DFT results

According to PBE+D3, Li_Cd in ordered Mg0.5Cd0.5Cl2 (space group C2/m) (1 in every 6 substituted) (remark: doubtful) has a total magnetization of the cell of 0.002 μB and a maximum spin magnetic moment on a single atom of 0.001 μB.

At the r2SCAN+rVV10 level, a neutral Mo interstitial in WMo3S8 (space group Pmm2) (24-atom cell) (remark: doubtful: the moment doesn't fit the electron count, so bands are partly filled on this k-mesh) shows a total magnetization of the cell of 0.708 μB and a maximum spin magnetic moment on a single atom of 0.327 μB.

At the DFT (r2SCAN) level, neutral v_Ga (site 2 of 3) in Ga3Al3PSb5 (space group P3m1) (36-atom simulation cell) (remark: doubtful: the moment doesn't fit the electron count, so bands are partly filled on this k-mesh) shows a total magnetization of the cell of 0.821 μB and a maximum spin magnetic moment on a single atom of 0.071 μB.

According to DFT (PBE), N_O (site 1 of 2) in lithium zirconium oxide Li4ZrO4 (space group Cmcm) (with 12.5% nitrogen) has a total magnetization of the cell of 1 μB and a maximum spin magnetic moment on a single atom of 0.273 μB.

According to DFT (PBEsol), a neutral Al vacancy (site 3 of 3) in InGa2Al3N6 (space group P3m1) (36-atom cell) (remark: doubtful: the moment doesn't fit the electron count, so bands are partly filled on this k-mesh) has a total magnetization of the cell of 2.362 μB and a maximum spin magnetic moment on a single atom of 0.418 μB.

According to AM05, Si_As in Na3AsSe3 (space group P2_13) (1 in every 4 substituted) has a total magnetization of the cell of 1 μB and a maximum spin magnetic moment on a single atom of 0.189 μB.

At the DFT (PBEsol) level, F substituting for O (2-fold site) in Na3NO3 (space group I4cm) (8.33% F) shows a total magnetization of the cell of 1 μB and a maximum spin magnetic moment on a single atom of 0.461 μB.

According to DFT (LDA), a neutral Zn vacancy in MgZnSe2 (space group P3m1) (36-atom cell) (remark: doubtful: the moment doesn't fit the electron count, so bands are partly filled on this k-mesh) has a total magnetization of the cell of 1.499 μB and a maximum spin magnetic moment on a single atom of 0.171 μB.

According to PBE+D3(BJ), neutral v_Ga (next to 1 Ga and 3 Te) in ordered GaTe0.5Se0.5 (space group P-6m2) (32-atom simulation cell) (remark: doubtful) has a total magnetization of the cell of 0.333 μB and a maximum spin magnetic moment on a single atom of 0.071 μB.

At the rSCAN level, neutral N_i in yttrium nitride YN (space group F-43m) (32-atom simulation cell) shows a total magnetization of the cell of 1 μB and a maximum spin magnetic moment on a single atom of 0.264 μB.

At the SCAN level, Y_Zr in ordered Hf0.5Zr0.5O2 (space group I4_1/a) (1 in every 4 substituted) shows a total magnetization of the cell of 0.998 μB and a maximum spin magnetic moment on a single atom of 0.118 μB.

At the DFT (PBEsol) level, Al_Zn (next to 1 S and 3 Se) in ordered ZnS0.5Se0.5 (space group P3m1) (1 in every 18 substituted) (remark: doubtful) shows a total magnetization of the cell of 0.242 μB and a maximum spin magnetic moment on a single atom of 0.010 μB.

At the TPSS level, neutral v_Ga (site 4 of 5) in indium gallium nitride InGa5N6 (space group P1) (24-atom simulation cell) shows a total magnetization of the cell of 3 μB and a maximum spin magnetic moment on a single atom of 0.521 μB.

According to r2SCAN+rVV10, a neutral Mo vacancy (site 2 of 4) in Mo4S3Se4Te (space group P3m1) (48-atom cell) (remark: doubtful: the moment doesn't fit the electron count, so bands are partly filled on this k-mesh) has a total magnetization of the cell of 1.331 μB and a maximum spin magnetic moment on a single atom of 0.218 μB.

At the DFT (PBEsol) level, a neutral Fe-on-Sb antisite in half-Heusler TaFeSb (space group F-43m) (24-atom cell) shows a total magnetization of the cell of 2.999 μB and a maximum spin magnetic moment on a single atom of 2.573 μB.

According to revPBE, neutral Cl_Sn in vacancy-ordered double perovskite Rb2SnCl6 (36-atom simulation cell) has a total magnetization of the cell of 1 μB and a maximum spin magnetic moment on a single atom of 0.290 μB.

At the AM05 level, neutral N_i in orthorhombic NaH2N (32-atom simulation cell) shows a total magnetization of the cell of 1 μB and a maximum spin magnetic moment on a single atom of 0.139 μB.

According to DFT (PBE), neutral v_K in cubic KTaO3 (35-atom simulation cell) has a total magnetization of the cell of 0.991 μB and a maximum spin magnetic moment on a single atom of 0.053 μB.

According to DFT (PBEsol), neutral Li_Nb in LiGeNbO5 (space group Pnma) (32-atom simulation cell) has a total magnetization of the cell of 4 μB and a maximum spin magnetic moment on a single atom of 1.084 μB.

According to DFT (r2SCAN), Cd_Cu in cuprite (Cu2O) (1 in every 16 substituted) (remark: doubtful) has a total magnetization of the cell of 0.281 μB and a maximum spin magnetic moment on a single atom of 0.019 μB.

At the DFT (r2SCAN) level, neutral v_B in cristobalite-like BPO4 (30-atom simulation cell) shows a total magnetization of the cell of 3.001 μB and a maximum spin magnetic moment on a single atom of 0.534 μB.

At the PW91 level, neutral v_Sc (site 2 of 2) in ordered Sc0.5In0.5N (space group C2/m) (24-atom simulation cell) (remark: doubtful) shows a total magnetization of the cell of 0.479 μB and a maximum spin magnetic moment on a single atom of 0.033 μB.

According to hybrid DFT (HSE06), B substituting for Zn in CdZnTe2 (space group P3m1) (under +1.5% of biaxial strain in the (0001) plane, 1 in 9) has a total magnetization of the cell of 1 μB and a maximum spin magnetic moment on a single atom of 0.118 μB.

At the DFT (PBEsol) level, P_O (next to 1 Al and 2 Ga) in gallium aluminum oxide GaAlO3 (space group Cm) (with 8.33% phosphorus) shows a total magnetization of the cell of 1 μB and a maximum spin magnetic moment on a single atom of 0.304 μB.

At the DFT (PBEsol) level, neutral Cu_i in tungsten oxide WO3 (space group Pm-3m) (32-atom simulation cell) (remark: doubtful) shows a total magnetization of the cell of 0.301 μB and a maximum spin magnetic moment on a single atom of 0.082 μB.

At the DFT (PBE) level, Bi substituting for Hf (site 1 of 2) in Hf3ZrO8 (space group P-4m2) (16.7% Bi) (remark: doubtful) shows a total magnetization of the cell of 0.263 μB and a maximum spin magnetic moment on a single atom of 0.054 μB.

At the DFT (PBEsol) level, neutral v_Mg in β-Mg2P2O7 (space group C2/m) (33-atom simulation cell) shows a total magnetization of the cell of 2 μB and a maximum spin magnetic moment on a single atom of 0.176 μB.

At the DFT (PBEsol) level, a neutral Si-on-Ru antisite in FeSi-type RuSi (space group P213) (32-atom cell) (remark: doubtful) shows a total magnetization of the cell of 0.269 μB and a maximum spin magnetic moment on a single atom of 0.028 μB.

According to DFT (PBE), neutral F_i in ordered Hf0.5Zr0.5GeO4 (space group C2) (24-atom simulation cell) has a total magnetization of the cell of 1 μB and a maximum spin magnetic moment on a single atom of 0.296 μB.

At the DFT (PBEsol) level, N substituting for O (next to 1 Ga and 2 Ge) in Ga2Al2GeO8 (space group C2/m) (1 in 16) shows a total magnetization of the cell of 1 μB and a maximum spin magnetic moment on a single atom of 0.577 μB.

At the r2SCAN+D3(BJ) level, I_S (next to 3 In) in ordered In0.5Ga0.5S0.5Se0.5 (space group R3m) (1 in every 8 substituted) (remark: doubtful) shows a total magnetization of the cell of 0.918 μB.

At the DFT (PBEsol) level, Ag_Si in HfSiO4 (space group Cmmm) (1 in every 4 substituted) (remark: doubtful: the moment doesn't fit the electron count, so bands are partly filled on this k-mesh) shows a total magnetization of the cell of 1.328 μB and a maximum spin magnetic moment on a single atom of 0.299 μB.